Computed values

[HSE06-D3(BJ)//r2SCAN+rVV10] clean InN (11-20), reaction InCH3(g) → InCH3* (adsorption of a growth species), lateral cell area of 1.40 nm² (remark: not checked against measurements): energy of the adsorbed system relative to the separated surface and adsorbate = -2.48 eV
[rev-vdW-DF2//r2SCAN+rVV10] clean AlSb(110), reaction As2(g) → As2* (adsorption of a growth species), 1.61 nm² cell (remark: not checked against measurements): energy of the adsorbed system relative to the separated surface and adsorbate = -1.45 eV
[HSE06-D3(BJ) on r2SCAN+rVV10 geometries] one Ar atom on free-standing monolayer h-BN with a 13-atom hole (the three rings about one B) whose 9 rim atoms each carry one H (remark: r2SCAN+rVV10 missed its lab check on the few such cases measured): energy of the physisorbed state relative to the separated adsorbate and surface = -0.132 eV
[r2SCAN+rVV10 on rescaled rev-vdW-DF2 geometries] carbon atom adsorbed on the Al/Ru termination of RuAl(110), most favorable site, 1.3 C atoms nm⁻² (remark: the same calculation in rev-vdW-DF2 missed its lab check on pure metals; the slab may have a lower magnetic state): E_ads = E(slab + C) − E(slab) − [E(CH4, gas) − 2 E(H2, gas)] = 1.32 eV
[r2SCAN+rVV10 on rescaled rev-vdW-DF2 geometries] atomic F on the Mo/Si-terminated tetragonal MoSi2(110) surface, most favorable site, 1.9 F atoms nm⁻² (remark: the same calculation in rev-vdW-DF2 missed its lab check on pure metals): adsorption energy of F from gaseous HF with release of ½ H2(g), negative for exothermic adsorption = -1.10 eV
[r2SCAN+rVV10] one N2 molecule on free-standing monolayer h-BN with a 13-atom hole of the three rings about one B, singly H-terminated at all 9 rim atoms (remark: r2SCAN+rVV10 missed its lab check on the few such cases measured): energy of the physisorbed state relative to the separated adsorbate and surface = -0.133 eV
[RPBE on rescaled rev-vdW-DF2 geometries] Si(ads) on the Pd (111) facet, most favorable site, 1.7 Si atoms nm⁻² (remark: the same calculation in rev-vdW-DF2 missed its lab check on pure metals): adsorption energy of Si relative to elemental solid Si, negative if exothermic = -1.17 eV
[rev-vdW-DF2] atomic N on the Ti(0001) surface, 1.9 N atoms/nm², most stable site (remark: this method missed its lab check on pure metals; magnetic, but relaxed without spin): nitrogen adsorption energy ΔE_ads referenced to NH3(g) − 3/2 H2(g) (negative values are exothermic) = -2.26 eV
[rev-vdW-DF2 on r2SCAN+rVV10 geometries] one H2 molecule on free-standing graphene with a 16-atom hole (four rings, fused as in pyrene) whose 10 rim atoms are replaced by O (remark: r2SCAN+rVV10 missed its lab check on the few such cases measured): energy of the physisorbed state relative to the separated adsorbate and surface = -0.045 eV
[BEEF-vdW on rescaled rev-vdW-DF2 geometries] atomic S on the Ni/Si-terminated NiSi(010) surface, axes b < a < c, 1.7 S atoms/nm², most stable site (remark: the same calculation in rev-vdW-DF2 missed its lab check on pure metals): formation energy of adsorbed S from H2S(g) with H2(g) as by-product (negative means exothermic) = -1.77 eV
[RPBE on rescaled rev-vdW-DF2 geometries] C(ads) on the Mo (100) facet, most favorable site, 1.3 C atoms nm⁻² (remark: the same calculation in rev-vdW-DF2 missed its lab check on pure metals): E_ads = E(slab + C) − E(slab) − [E(CH4, gas) − 2 E(H2, gas)] = 0.12 eV
[HSE06-D3(BJ)//r2SCAN+rVV10] bare GaAs (001) face with the α variant of the centered 4×4 reconstruction, reaction GaCl(g) → GaCl* (adsorption of a growth species), lateral cell area of 1.28 nm² (remark: not checked against measurements; a bond of the slab itself opens): energy of the adsorbed system relative to the separated surface and adsorbate = -1.55 eV